1. tetragonal SrFeB(100) (P4/nmm, no. 129), t_film = 3.7 Å: optB88-vdW electron work function 3.0 eV
2. 1T-vanadium(IV) selenide, Sb_Se, 1 in every 18 substituted: N12 density of states N(E) averaged over approximately EF ± 0.4 eV 0.746 states/eV per atom, spin polarization near the Fermi level 5.27 %, total magnetization of the cell 4.447 Bohr magnetons, highest spin magnetic moment among all atomic sites 0.911 Bohr magnetons